Te at a substitutional site neighboring Te at a substitutional site in silicon (Si) (charge 0, atom: Te with 3 Si at 2.57 to 2.58 Å, part of the defect) was studied in r2SCAN ΔSCF (remark: such values missed their lab check, which had only other elements; one k-point can split like atoms by about 0.3 eV; less sure, as charge may have moved towards the hole), where its Te 3d core-level shift with respect to Te_Si in the +2 charge state equals -1.49 eV and its Te 3d XPS shift due to final-state effects (referenced to tellurium substituting for silicon in the +2 charge state) equals -0.07 eV.
Bi on Cd's site in zinc-blende CdTe in F-43m (charge +1, atom: Te with 3 Cd at 2.88 Å and 1 Bi at 3.02 Å, 3.0 Å from the defect) was studied in PBEsol ΔSCF on r2SCAN geometries (remark: such values missed their lab check, which had only other elements), where its Te 3d core-level binding energy shift from the defect-free crystal equals 0.29 eV.